DFT results

## tetragonal PtAu3 (space group #139), (100)-oriented surface, slab thickness = 4.1 Å
DFT (r2SCAN) results
mean nearest-neighbour distance: 2.781 angstrom
vertical distance between the film's topmost and bottommost nuclei: 2.708 angstrom
shortest interatomic distance d_min: 2.754 angstrom

## orthorhombic Pd8CuSi2 (space group #71), (001)-oriented surface, slab thickness = 17.1 Å
TASK results
work function: 4.63 eV

## Ca2LaAgF8 (space group I4/mmm), neutral Ca vacancy, 24-atom cell, from the pure elements
DFT-PBEsol results
defect formation enthalpy ΔHf: 9.99 eV

## La2H5 (space group I41/amd), (110) surface, 3.9 Å film
hybrid DFT (HSE06) results
computed electronic band gap: 0.00 eV